Computed values

r²SCAN+rVV10//rev-vdW-DF2 run on AlFI adsorbed on Al-terminated NiAl(100) (remark: the same calculation in rev-vdW-DF2 missed its lab check; some starts fell apart, so it may be short-lived) finished: E_f (vs. Al(s), HF(g), HI(g), H₂(g)) = -4.08 eV
optB88-vdW//rev-vdW-DF2 run on HfH(NH₂)Cl on the mixed hafnium/nitrogen-terminated HfN (100) surface (remark: the same calculation in rev-vdW-DF2 missed its lab check) finished: E_f (vs. Hf(s), HCl(g), NH₃(g), H₂(g)) = -4.40 eV